Simulation summary

Al₇PAs₂Sb₄ (space group R3m, #160) by PET-OMAD-S (machine-learned potential) -> elastic stiffness constant C44 26.74 GPa, Poisson's ratio (Voigt–Reuss–Hill average) 0.282, empirical-model Hv 4.455 GPa, speed of sound (longitudinal, polycrystalline) 4.980 km s⁻¹, transverse sound velocity v_t of the polycrystalline aggregate 2.744 km s⁻¹, Θ_D (elastic) 307.6 K
RhIrMn₄Si₂ (space group P4̄m2, #115) by PET-OMat-S (machine-learned potential) -> elastic stiffness constant C44 123.3 GPa, Poisson's ratio (Voigt–Reuss–Hill average) 0.311, speed of sound (longitudinal, polycrystalline) 6.464 km s⁻¹, transverse sound velocity v_t of the polycrystalline aggregate 3.387 km s⁻¹, Θ_D (elastic) 489.2 K
PtFe₃Mn (space group I4mm, #107) by PET-OMat-S (machine-learned potential) -> elastic stiffness constant C44 94.77 GPa, Poisson's ratio (Voigt–Reuss–Hill average) 0.305, speed of sound (longitudinal, polycrystalline) 4.314 km s⁻¹, transverse sound velocity v_t of the polycrystalline aggregate 2.286 km s⁻¹, Θ_D (elastic) 324.5 K
Cu₅NiMn₄ (space group P3m1, #156) by MACE-MPA-0 (machine-learned potential) (remark: not the ground state) -> elastic stiffness constant C44 38.55 GPa, Poisson's ratio (Voigt–Reuss–Hill average) 0.287, speed of sound (longitudinal, polycrystalline) 4.196 km s⁻¹, transverse sound velocity v_t of the polycrystalline aggregate 2.295 km s⁻¹, Θ_D (elastic) 333.4 K
HgCd₅Se₄Te₂ (space group P3m1, #156) by SOGGA -> elastic stiffness constant C44 11.76 GPa, Poisson's ratio (Voigt–Reuss–Hill average) 0.373, speed of sound (longitudinal, polycrystalline) 3.291 km s⁻¹, transverse sound velocity v_t of the polycrystalline aggregate 1.480 km s⁻¹, Θ_D (elastic) 160.0 K
AlLu₃Te₆ (space group R3̄, #148) by MACE-MPA-0 (machine-learned potential) -> elastic stiffness constant C44 18.73 GPa, Poisson's ratio (Voigt–Reuss–Hill average) 0.257, speed of sound (longitudinal, polycrystalline) 2.963 km s⁻¹, transverse sound velocity v_t of the polycrystalline aggregate 1.694 km s⁻¹, Θ_D (elastic) 176.7 K
SrBiFeSnO6 (space group R3), on the lattice of SrBiFeTiO6 by PET-OMat-S (machine-learned potential) -> elastic stiffness constant C44 69.76 GPa, Poisson's ratio (Voigt–Reuss–Hill average) 0.312, speed of sound (longitudinal, polycrystalline) 5.765 km s⁻¹, transverse sound velocity v_t of the polycrystalline aggregate 3.016 km s⁻¹, Θ_D (elastic) 429.8 K
Ni₂Fe₃Y (space group P6/mmm, #191) by PET-OMat-S (machine-learned potential) -> elastic stiffness constant C44 51.65 GPa, Poisson's ratio (Voigt–Reuss–Hill average) 0.264, speed of sound (longitudinal, polycrystalline) 4.866 km s⁻¹, transverse sound velocity v_t of the polycrystalline aggregate 2.754 km s⁻¹, Θ_D (elastic) 376.2 K
Cu₇Rh (space group P6̄m2, #187) by PET-OMat-S (machine-learned potential) -> elastic stiffness constant C44 9.50 GPa, Poisson's ratio (Voigt–Reuss–Hill average) 0.406, speed of sound (longitudinal, polycrystalline) 4.407 km s⁻¹, transverse sound velocity v_t of the polycrystalline aggregate 1.754 km s⁻¹, Θ_D (elastic) 249.0 K
ScLuCs₂Se₄ (space group R3̄m, #166) by SevenNet-0 (machine-learned potential) -> elastic stiffness constant C44 17.13 GPa, Poisson's ratio (Voigt–Reuss–Hill average) 0.281, speed of sound (longitudinal, polycrystalline) 3.364 km s⁻¹, transverse sound velocity v_t of the polycrystalline aggregate 1.858 km s⁻¹, Θ_D (elastic) 196.2 K
WBi₆O₁₂ (space group R3̄, #148) by PET-OMat-S (machine-learned potential) -> elastic stiffness constant C44 28.93 GPa, Poisson's ratio (Voigt–Reuss–Hill average) 0.313, speed of sound (longitudinal, polycrystalline) 3.589 km s⁻¹, transverse sound velocity v_t of the polycrystalline aggregate 1.874 km s⁻¹, Θ_D (elastic) 248.9 K
NbSiC₂ (space group P3m1, #156) by PET-OMat-S (machine-learned potential) -> elastic stiffness constant C44 16.08 GPa, Poisson's ratio (Voigt–Reuss–Hill average) 0.373
AgPtAu6 (space group I4/mmm) by MACE-MPA-0 (machine-learned potential) -> elastic stiffness constant C44 39.56 GPa, Poisson's ratio (Voigt–Reuss–Hill average) 0.410, speed of sound (longitudinal, polycrystalline) 3.159 km s⁻¹, transverse sound velocity v_t of the polycrystalline aggregate 1.234 km s⁻¹, Θ_D (elastic) 159.8 K
titanium sesquioxide (space group Ia3̄, #206) by DFT (r2SCAN) -> elastic stiffness constant C44 61.42 GPa, maximum atom-resolved spin moment 0.750 Bohr magnetons, Poisson's ratio (Voigt–Reuss–Hill average) 0.359, speed of sound (longitudinal, polycrystalline) 8.025 km s⁻¹, transverse sound velocity v_t of the polycrystalline aggregate 3.768 km s⁻¹, Θ_D (elastic) 572.9 K; vs observed: Ti2O3 (corundum, R-3c): Debye temperature 674 K (calorimetric); Ti2O3 (α-Al2O3 type, R-3c): Poisson's ratio 0.303 (300 K, Hill average of single-crystal constants, ultrasonic pulse), longitudinal speed of sound 8.523 km/s (300 K, Hill average of single-crystal constants, ultrasonic pulse), transverse speed of sound 4.543 km/s (296 K, Hill average of single-crystal constants, ultrasonic pulse)
ordered TiMnNiGa₀.₅Al₀.₅ (space group P4̄m2, #115) by DFT (LDA) -> elastic stiffness constant C44 106.0 GPa, Poisson's ratio (Voigt–Reuss–Hill average) 0.296, speed of sound (longitudinal, polycrystalline) 6.759 km s⁻¹, transverse sound velocity v_t of the polycrystalline aggregate 3.640 km s⁻¹, Θ_D (elastic) 530.8 K
Pd₄Au (space group I4/mmm, #139) by PET-MAD-S 1.6 (machine-learned potential) -> elastic stiffness constant C44 59.84 GPa, Poisson's ratio (Voigt–Reuss–Hill average) 0.386, speed of sound (longitudinal, polycrystalline) 4.000 km s⁻¹, transverse sound velocity v_t of the polycrystalline aggregate 1.724 km s⁻¹, Θ_D (elastic) 232.7 K
Rh₃VCa₂ (space group R3̄m, #166) by SevenNet-0 (machine-learned potential) -> elastic stiffness constant C44 20.55 GPa, maximum zone-centre vibrational frequency of the computational cell 234.9 cm^-1, Poisson's ratio (Voigt–Reuss–Hill average) 0.391, speed of sound (longitudinal, polycrystalline) 4.721 km s⁻¹, transverse sound velocity v_t of the polycrystalline aggregate 1.997 km s⁻¹, Θ_D (elastic) 255.4 K
AlSc₆N₇ (space group I4/mmm, #139) by PET-OMat-S (machine-learned potential) -> elastic stiffness constant C44 165.5 GPa, Poisson's ratio (Voigt–Reuss–Hill average) 0.192, speed of sound (longitudinal, polycrystalline) 9.763 km s⁻¹, transverse sound velocity v_t of the polycrystalline aggregate 6.028 km s⁻¹, Θ_D (elastic) 885.4 K
AlTlMgTe₄ (space group I4̄, #82) by PET-OMAD-S (machine-learned potential) -> elastic stiffness constant C44 17.82 GPa, Poisson's ratio (Voigt–Reuss–Hill average) 0.280, speed of sound (longitudinal, polycrystalline) 2.827 km s⁻¹, transverse sound velocity v_t of the polycrystalline aggregate 1.563 km s⁻¹, Θ_D (elastic) 161.6 K
CuCo₄Ti₅ (space group P4/mmm, #123) by SevenNet-0 (machine-learned potential) -> elastic stiffness constant C44 44.62 GPa, Poisson's ratio (Voigt–Reuss–Hill average) 0.437
L12 Ir₃Hf by DFT (PBEsol) -> elastic stiffness constant C44 228.4 GPa, Poisson's ratio (Voigt–Reuss–Hill average) 0.266, speed of sound (longitudinal, polycrystalline) 5.072 km s⁻¹, transverse sound velocity v_t of the polycrystalline aggregate 2.864 km s⁻¹, Θ_D (elastic) 383.7 K
Li5PSe (space group P4/mmm) by PET-OMat-S (machine-learned potential) -> elastic stiffness constant C44 45.85 GPa, Poisson's ratio (Voigt–Reuss–Hill average) 0.169, speed of sound (longitudinal, polycrystalline) 6.143 km s⁻¹, transverse sound velocity v_t of the polycrystalline aggregate 3.876 km s⁻¹, Θ_D (elastic) 513.1 K
Al₂Zn₃S₅Se (space group R3, #146) by PET-OMat-S (machine-learned potential) -> elastic stiffness constant C44 24.74 GPa, Poisson's ratio (Voigt–Reuss–Hill average) 0.260, speed of sound (longitudinal, polycrystalline) 4.941 km s⁻¹, transverse sound velocity v_t of the polycrystalline aggregate 2.813 km s⁻¹, Θ_D (elastic) 333.1 K
Ni₃Cr (space group P6₃/mmc, #194) by MEAM (force field) (remark: not the ground state) -> elastic stiffness constant C44 57.95 GPa, Poisson's ratio (Voigt–Reuss–Hill average) 0.325, speed of sound (longitudinal, polycrystalline) 5.790 km s⁻¹, transverse sound velocity v_t of the polycrystalline aggregate 2.946 km s⁻¹, Θ_D (elastic) 440.1 K